r2SCAN ΔSCF on r2SCAN+rVV10 geometries run on bare Cu(111) slab, W atom (bonded to 5 Cl, and to 3 Cu of the surface) of intact adsorbed WCl5, coverage 1.14 per nm² (remark: its lab check passed, but had no case like this; may be in another magnetic state; its calibration, in a metal, may not carry over; less sure for a transition metal in a compound) finished: W 4f7/2 core-level binding energy relative to E_F (calibrated against one experimental peak) = 31.33 eV
optB88-vdW//rev-vdW-DF2 run on the reaction HCOOH* → CHOH* + O* on Ru(10-15) precovered with 5.9 C2H5 per nm², 1.35 nm² cell (remark: the same calculation in rev-vdW-DF2 missed its lab check on clean surfaces' barriers; the layer rearranges into a higher form than its reference, and a lower one may exist; the layer has a lower arrangement that the search missed; the search may have missed a lower arrangement of the layer) finished: activation energy from the adsorbed reactant = 1.04 eV
r2SCAN molecular dynamics run on HCl-modified Si(100) (1.7 HCl nm⁻² added to the bare p(2×2) buckled-dimer surface), recoil ejection of SiCl from the surface, kick along the outward normal to the group SiCl as a whole, which has 3 Si-Si bonds to the surface and whose Si lies 1.94 Å below the highest atom, 1.18 nm² cell at 0 K, one trajectory after a recoil of 9.443 eV finished: potential energy change ΔV at 124 fs along the trajectory = 7.02 eV, potential energy change ΔV at 168 fs along the trajectory = 7.22 eV
PBEsol on HSE06 geometries run on wurtzite GaN (No. 186), V_N–Mn_Ga, charge +2, spin 3/2, about Cs symmetry, nucleus: N with 1 Mn at 1.91 Å and 3 Ga at 1.98 to 1.99 Å, 1.91 Å from the atom with the most spin (remark: may be spin-contaminated) finished: ¹⁴N isotropic hyperfine coupling constant = -3.08 MHz, ¹⁴N dipolar HFCC A_dip (A∥ = A_iso + 2A_dip) = -1.49 MHz, ¹⁴N nuclear quadrupole coupling constant = 0.76 MHz, local spin population from Voronoi analysis = 0.001 electrons